CdGa2O4 (R3m) | WC (remark: doubtful) | hole mass (harmonic mean over directions) 2.518 m_e
monoclinic HfSnGe2Si2N8 (No. 6) | DFT-PBE (remark: doubtful) | hole mass (harmonic mean over directions) 1.673 m_e
monoclinic In4Se3S (No. 8) | PBE+D3(BJ) | hole mass (harmonic mean over directions) 0.138 m_e
monoclinic Sn2Ge6S3Se5 (No. 6), ultrathin sheet, 2 layers | DFT (LDA) | hole mass (harmonic mean over directions) 0.266 m_e